Crystal & Symmetry & System & Method & Remark & Result \\
\hline
gaseous Y(EtCp)3 & - & name: tris(ethylcyclopentadienyl)yttrium & ωB97X-D3(BJ) & - & Hirshfeld charge on the Y atom 0.52 e; least positive Hirshfeld charge on one ethylcyclopentadienyl ligand -0.18 e; most positive Hirshfeld charge on one ethylcyclopentadienyl ligand -0.16 e \\
a-Si$_3$N$_4$ with 4.3 NH$_2$/nm² and 4.3 NH/nm² & - & reaction N-H* + Ti(NMe2)4 → N-Ti(NMe2)3* + HNMe2 (Ti(NMe2)4 = tetrakis(dimethylamido)titanium) at a full inhibitor layer of acetic acid (bound by AcOH + NH2* → C2H3O2* + NH3; 4.3 per nm²), less one molecule per cell,, 1.16 nm² supercell & rev-vdW-DF2//r²SCAN+rVV10 & not checked against measurements; from a constrained structure, not a true saddle; its edge-sharing tetrahedra may be unusually reactive; one patch of a glass that a learned potential made; the slab has a lower form & transition-state energy (relative to the separated reactants) 0.28 eV; activation barrier (from the adsorbed state) 0.98 eV; shift of the transition-state energy by the inhibitor (inhibited less uninhibited surface, each at its best site) 0.55 eV \\
cubic AlCo & Pm$\bar{3}$m & free-standing 0.64 nm diameter [111] nanowire, 14 atoms/cell, cell formula Al$_7$Co$_7$, 300 K, I ∥ wire axis & r²SCAN on rescaled PBEsol geometries & not checked against measurements; very sensitive to the Fermi level & ballistic conductance 1.87 G₀; ballistic conductance per cross-sectional area 0.449 ×10¹⁵ S/m²; ratio to the bulk's ballistic conductance per area 1.18; ratio to the bulk's conductivity (at the same constant relaxation time) 1.15; share of the ballistic conductance in the majority spin channel 100 % \\
hexagonal MoP & P$\bar{6}$m2 & free-standing 1.11 nm thick (0001) film, 7 atomic layers thick, P-terminated top and bottom, current in the [1$\bar{1}$00] direction at 300 K & PBEsol + non-self-consistent spin-orbit coupling on rescaled r²SCAN geometries & not checked against measurements; very sensitive to the Fermi level & ballistic conductance per width (Fermi level shifted by -0.2 eV) 8.26 G₀/nm; ballistic conductance per width (Fermi level shifted by -0.1 eV) 4.69 G₀/nm; ballistic conductance per width (Fermi level shifted by +0.1 eV) 6.10 G₀/nm; ballistic conductance per width (Fermi level shifted by +0.2 eV) 8.57 G₀/nm \\
gas-phase ion-pair formation e⁻ + SH(OMe) → SH⁻ + OCH3⁺ (rearranged) + e⁻ & - & - & B2GP-PLYP-D3(BJ)//ωB97X-D3(BJ) & not checked against measurements & thermochemical threshold energy at 0 K 7.45 eV \\
Ru(chd) adsorbed on Ru(0001) precovered with 7.5 CO per nm² & - & 1.59 nm² cell, chd: 1,3-cyclohexadiene & optB88-vdW//rev-vdW-DF2 & the same calculation in rev-vdW-DF2 missed its lab check on clean surfaces; the clean surface's cell may differ in width & change in adsorption energy from the clean surface (positive if weaker) 0.23 eV \\
diamond cubic Si & - & vanadium on a lattice site, total magnetization (μB): 1 for q = 0, 2 for q = -1 & HISS & the spin is unsure; such values missed their lab check & vertical emission energy if radiative (electron capture at charge 0) 1.06 eV; vertical photoionization energy (electron release from charge -1) 1.14 eV; vertical emission energy if radiative (hole capture at charge -1) 0.28 eV; vertical photoionization energy (hole release from charge 0) 0.36 eV \\
amorphous Al2O3 with 7.2 OH per nm² & - & Br atom (bonded to Ti; one of 2 alike) of intact adsorbed TiBr4, coverage 0.90 per nm² & PBEsol ΔSCF on r²SCAN+rVV10 geometries & not checked against measurements; one small patch, and a learned potential made the glass; the surface is metastable, as it has a lower form; partly dissociated, with a bond stretched by over 18%; a bond of the surface opens & core-level Br 3d5/2 binding-energy shift (relative to Br bonded to Ti in gaseous TiBr4) -2.89 eV \\
Ge(111):H (one H per top Ge atom) after 7.2 nm⁻² of the H is displaced by I & - & removal of one surface atom as GeI2(g), 1.25 nm² surface cell & rev-vdW-DF2//r²SCAN+rVV10 & not checked against measurements; an upper bound & removal energy (at the easiest site found, with any ligands taken from the surface) 2.21 eV \\
CuAl & C2/m & Al vacancy, site of multiplicity 2 and symmetry 2/m, cell with β = 125° & r2SCAN meta-GGA & - & relaxation volume (100-site supercell) -6.4 Å³ \\
Ti substituting for Ru at the Σ3 (112)[1-10] symmetric tilt grain boundary in CsCl-type RuAl & - & 2.29 solute atoms per nm² & r²SCAN + Landauer transport & this method missed its lab check on pure metals' clean boundaries; the solute changed the boundary's structure; may not be converged & specific resistance added to the clean boundary's 0.46 fΩ m²; specific resistance 1.12 fΩ m²; mean electron reflection probability 60.4 %; Landauer conductance per area 0.5414 ×10¹⁵ S/m² \\
single Pt atom on freestanding pristine monolayer 1H-MoSe$_2$ & - & at the top of the penetration barrier & r²SCAN+rVV10 & the top is a crossing of two electronic states & distance from the sheet's mid-plane 0.61 Å; Bader charge of Pt -0.33 e; Hirshfeld moment of Pt 0.16 μB; net spin moment 2 μB; shortest Pt-Se distance 2.41 Å; shortest Pt-Mo distance 2.48 Å \\
amorphous InGaZnO$_4$ & - & O atom (bonded to 1 In, 1 Ga and 1 Zn at 1.84 to 2.02 Å), quenched structure 2, no defects & HSE06 on r²SCAN geometries & such values missed their lab check; a learned potential made the glass & quadrupole coupling C_Q of ¹⁷O 5.60 MHz \\
decomposition SiCl$_3$CH$_3$* → SiCl$_2$CH$_3$* + Cl* over Si-terminated IrSi(011), indexed with b < a < c & - & - & harmonic transition-state theory on RPBE//rev-vdW-DF2 & further bonds break past the saddle; the reactant is unbound in this method, so this means little & log10 of the forward rate constant in s⁻¹ (200 °C) -0.4; log10 of the forward rate constant in s⁻¹ (300 °C) 1.7; log10 of the forward rate constant in s⁻¹ (400 °C) 3.2 \\
isolated neutral Zn–Xe atom pair & - & for the lowest-energy unrestricted determinant found & scalar-relativistic LDA & unlike r2SCAN's & net number of unpaired spins (0.4 Å apart) 0.00; net number of unpaired spins (0.6 Å apart) 2; net number of unpaired spins (0.7 Å apart) 0.00 \\
uncovered (110) face of tungsten & - & Mo atom (bonded to 5 Cl, and to 2 W of the surface) of intact adsorbed MoCl5, coverage = 0.88/nm2 & PBEsol ΔSCF on r²SCAN+rVV10 geometries & its lab check passed, but had no case like this; may be in another magnetic state; its calibration, in a metal, may not carry over; at best metastable, as a reacted form is lower; less sure for a transition metal in a compound & core-level Mo 3d5/2 binding energy (from the Fermi level, calibrated to one measured line) 227.93 eV \\
wurtzite AlN alloyed with Lu at 33.3% of the cation sites & - & stress-free, Al$_{32}$Lu$_{16}$N$_{48}$ SQS supercell, one configuration & r²SCAN+rVV10 & not checked against measurements & lattice constant a 3.311 Å; lattice constant c 5.110 Å \\
monoclinic ZrHfO$_4$ & Pc & nitrogen at the oxygen position (NO), polar orthorhombic phase, Hf and Zr in alternate (001) planes, charge +2, spin 1/2, on the O site with 2 Hf and 1 Zr at a mean 2.11 Å, about C1 symmetry, nucleus: O with 2 Hf at 2.12 to 2.28 Å and 2 Zr at 2.16 to 2.20 Å, 2.52 Å from the atom with the most spin & r²SCAN on HSE06 geometries & in a test radical the isotropic part was over 25% off the all-electron value & isotropic ¹⁷O hyperfine coupling a -5.79 MHz; axial ¹⁷O hyperfine coupling b (A∥ = a + 2b) -2.80 MHz \\
gas-phase dissociation Al(Me-amd) → Al + Me-amd & - & Me-amd: N,N'-dimethylacetamidinato & PBE0-D3(BJ)//ωB97X-D3(BJ) & not checked against measurements & bond dissociation energy at 0 K 4.23 eV \\
GaAs(110), with one OH on each top Ga and one H on each top As & - & etch step *Ga + *AsH2 + HCl(g) → *Ga-Cl + AsH3(g) (HCl turning AsH2 into AsH3; once the site has reacted with 1 HCl), 1.35 nm² cell & ωB97M-V//r²SCAN+rVV10 & not checked against measurements; a surface atom is also pulled from its site; the surface is metastable, as it has a lower form & reaction energy (from the separated reactants to the separated products) 0.14 eV; reaction energy (from the separated reactants to the adsorbed products, before desorption) 0.03 eV \\
H2 adsorbed on bare InP(110) & - & coverage 0.68 per nm², intact & r²SCAN+rVV10 & - & deformation energy of the surface 0.00 eV; deformation energy of the adsorbate 0.00 eV; interaction energy of the deformed adsorbate and surface -0.10 eV; nonlocal dispersion term of the adsorption energy -0.04 eV; zero-point energy change on adsorption 0.05 eV; highest harmonic wavenumber of the adsorbate 4320 cm-1 \\
cubic C & Fd$\bar{3}$m & silver on a lattice site (AgC) & r²SCAN with HSE06 band edges & - & highest stable charge 2 e; lowest stable charge -2 e \\
bare monoclinic HfO2(-111) & - & ordered monolayer of the sulfonic acid C18H38O3S (R-SO3H → RSO3* + H*, R = octadecyl, H* on a surface anion), 2.29 molecules per nm², 1 per cell & optB88-vdW on rev-vdW-DF2 geometries & not checked against measurements & reaction energy per molecule (from the uncoated surface and the gas, negative if favourable) -5.33 eV \\
a-WO$_3$ (4.1 OH/nm², model of W native oxide) vs. a-SiO$_2$ (4.1 OH/nm²) & - & initial uptake of RuO4 with no inhibitor, p$_{precursor}$ = 10 Pa & transition-state theory on r²SCAN+rVV10 (no better than guessing on published processes) & this method missed its lab check on sticking probabilities; first steps on ideal surfaces, not a film's selectivity; one patch of a glass that a learned potential made; the limits are for a further step that takes 1 s or no time; the slab has a lower form; this approach missed its lab check on selectivity; uptake on oxidised W may be too low & lower limit of log10 of the uptake rate on oxidised W over that on SiO2 (150 °C) -8.7; lower limit of log10 of the uptake rate on oxidised W over that on SiO2 (250 °C) -9.3; lower limit of log10 of the uptake rate on oxidised W over that on SiO2 (350 °C) -9.6; upper limit of log10 of the uptake rate on oxidised W over that on SiO2 (150 °C) 11.8; upper limit of log10 of the uptake rate on oxidised W over that on SiO2 (250 °C) 11.9; upper limit of log10 of the uptake rate on oxidised W over that on SiO2 (350 °C) 11.9 \\